DFT results

Formula  Symmetry  Case  Functional  Remark  Result
SiH2I2* dissociation to SiH2I* + I* on the (111) face of Si-terminated CoSi2 carrying 6.3 CH2CHCH2 per nm²  -  surface cell area 1.12 nm²  optB88-vdW//rev-vdW-DF2  not checked against measurements; the surface itself rearranges; the layer rearranges into a higher form than its reference, and a lower one may exist; the search may have missed a lower arrangement of the layer  reaction energy (each species adsorbed separately) 1.52 eV
AlN(10-10) with each surface Al terminated by one F and each surface N by one H  -  etch step *AlF + *N + HF(g) + H2O(g) → *AlF-F + *N-H + H2O(g), where F is shared with Al (HF splitting its H-F bond over AlF and N, with H2O as the proton's relay), 0.93 nm² surface cell  r²SCAN+rVV10  -  change in the cell's outward dipole (after the step, with any gaseous product gone, from the surface before the step) -0.08 e Å
ZrSi2  Cmcm  interstitial F diffusion  RPBE on rescaled r²SCAN geometries  not checked against measurements  migration barrier for diffusion in three dimensions (without zero-point energy) 1.29 eV; migration barrier for diffusion in three dimensions (with zero-point energy from r2SCAN) 1.27 eV
SiO2 layer on Si0.5Ge0.5(001) strained to match silicon in-plane  -  Si dangling bond (backed by two Si and one Ge, a centre of the Pb family) near the interface, 0.9 Å into the Si0.5Ge0.5 from interface 1, total charge 0, reaction: Si-H + HF → Si-F + H2  r²SCAN + harmonic transition-state theory  one path at one site in one model; the products have a lower arrangement; only H's modes are counted; no tunnelling; not checked against measurements  kinetic isotope effect on the reverse rate, hydrogen over deuterium (at 125 °C) 2.0; kinetic isotope effect on the reverse rate, hydrogen over deuterium (at 400 °C) 2.0
TaCl5* + Si* → TaCl4* + SiCl* on Si-terminated TaSi2(10-12) with a Si precoverage of 11.8 per nm²  -  surface cell area 1.53 nm²  RPBE//rev-vdW-DF2  a ligand has nearly left the adsorbed molecule; the surface itself rearranges  activation barrier from the separately adsorbed reactants 0.57 eV
clean Si0.25Ge0.75(001)-2×1 slab  -  band of the bend of SiH bonded to two Ge and Si (2 modes per cell) at the reacting site after the step PH3(g) → PH2* + H* (at the two atoms of one dimer (bare Si and bare Si)), cell area 2.5 nm²  r²SCAN+rVV10  the product may have lower forms  harmonic wavenumber of the band's lowest mode 608 cm-1; harmonic wavenumber of the band's highest mode 614 cm-1
an extra La atom in amorphous Pd80Si20  -  relaxed from the largest voids, mean over sites  r²SCAN  this method missed its lab check; a learned potential made the glass; other atoms move most in some hops; single hops understate the barrier to diffusion  barrier of the easiest single hop 0.98 eV
transition state 2 of the aqueous-phase Ga(OH)2(H2O)-PH2 + HF reaction (Ga–P scission, cluster model of GaP)  -  3 further explicit waters, etchant at 1 mol/L, direct path with no adduct; at this point: Ga-F forms, Ga-P breaks and H transfer  B3LYP-D4/C-PCM  -  Ga-P distance (bond to the leaving group) 2.517 Å; magnitude of the imaginary frequency 51 cm-1; Ga-F distance (forming bond) 2.447 Å; angle between the forming bond and the bond to the leaving group 174 degrees
α-cristobalite SiO2(101) surface with 4.9 single silanol groups per nm²  -  band of the antisymmetric Si-O stretch of O bonded to two Si (one mode per cell) at the reacting site before the step O-SiMe3* + ZnEt2 → O-ZnEt* + SiMe3Et (earlier: SiMe3(NMe2) binds at O-H and loses NMe2 as HNMe2), cell area 1.6 nm²  r²SCAN+rVV10  -  mean length of the stretching bonds 1.626 Å; Cartesian force constant between the bond's two atoms (along the bond) 25.6 eV/Å²
Si2N2O  Cmc21  Al on Si's site next to O on N's site, charge 0, atom: Al with 2 O at 1.69 to 1.88 Å and 2 N at 1.80 to 1.81 Å, part of the defect  PBEsol ΔSCF on r²SCAN geometries  such values missed their lab check, which had only other elements  core-level Al 2p binding-energy shift (relative to Al on Si's site at charge -1) 1.51 eV
o-HfO2  Pca21  Hf-site Sc adjacent to Hf-site Si, charge 0, spin 1/2, about C1 symmetry, nucleus: O with 1 Si at 1.86 Å and 2 Hf at 2.09 to 2.21 Å, 2.28 Å from the atom with the most spin  HSE  a lower, rearranged state exists; the electron may be partly the host's own  principal ¹⁷O hyperfine value (smallest in size) -8.27 MHz; principal ¹⁷O hyperfine value (middle in size) -8.73 MHz; principal ¹⁷O hyperfine value (largest in size) -98.8 MHz; core-polarization part of the isotropic ¹⁷O hyperfine coupling 25.4 MHz
β-Si3N4  P63/m  B on Si's site next to a vacancy of N, on the N site with 3 Si neighbours at a mean 1.73 Å, net spin 1 μB at charge -1 and 0 μB at charge -2  DD-r²SCAN  one charge is never the lowest (negative U); the pair isn't bound at some charges  mass-weighted displacement ΔQ between the charge states (-1/-2) 5.71 amu^½ Å; largest displacement of an atom between the charge states (-1/-2) 0.83 Å